First-principles data

crystal, symmetry, case, method, remark, result
NaSr3GaAs2Te2, No. 14, V_Te defect, "the study of a defect (r2SCAN+rVV10, against HSE06's band edges)", -, E_f(defect) at EF = (EV + EC)/2 for the most favorable chemical potentials 1.77 eV
TiWN3, Cmcm, -, r2SCAN meta-GGA, -, net magnetization 0.00 μB/atom
Cd2In2Te5, No. 4, -, r2SCAN+rVV10, -, shear modulus μ 14 GPa; Young modulus 36 GPa
SiTe3, No. 62, -, r2SCAN+rVV10, -, D_calc 5.12 g/cm^3; decomposition energy ΔEd (compound minus competing phases) 73 meV/atom; cohesive energy of the solid 3.07 eV/atom; electronic DOS g(EF) 0.07 per eV per atom
Lu6MgPt7, R-3, (8-3-52) surface, r2SCAN meta-GGA, -, surface energy γ 1.36 J/m²
NaMgAl13Te20, No. 1, (-111) surface plane, r2SCAN+rVV10, may be polar, surface energy γ 0.42 J/m²
Sc6HfZr2N6, No. 162, -, r2SCAN+rVV10, -, average volume per atom 14.2 Å³ per atom
Sc4SbSe2, No. 63, -, r2SCAN meta-GGA, -, shear modulus μ 35 GPa; Young modulus 92 GPa